DFT results

r²SCAN+rVV10//rev-vdW-DF2 predicts that SiHCl2 adsorbed on (112)-oriented, Si-terminated tetragonal WSi2 after prior adsorption of 14.5 F atoms/nm² (surface cell area 1.24 nm²) (remark: the same calculation in rev-vdW-DF2 missed its lab check on clean surfaces; the surface itself rearranges; the layer rearranges into a higher form than its reference, and a lower one may exist; the layer has a lower arrangement that the search missed; may include a further rebuilding of the surface) has a reaction energy to form it from the gases HCl, SiH4 and H2 of -2.07 eV.